| compound | space group | system | method | remark | ²⁷Al principal hyperfine constant A_ii (smallest in magnitude) [MHz] | ²⁷Al principal hyperfine constant A_ii (middle in magnitude) [MHz] | largest-magnitude principal value of the ²⁷Al hyperfine tensor [MHz] |
|---|---|---|---|---|---|---|---|
| α-Al2O3 | R-3c | interstitial Fe, charge -1, spin 1/2, about C1 symmetry, nucleus: Al with 4 O at 1.79 to 2.04 Å and 1 Fe at 2.16 Å, 2.16 Å from the atom with the most spin | HSE | this charge is never the stable one; the isotropic part lacks core polarization | -303 | -308 | -332 |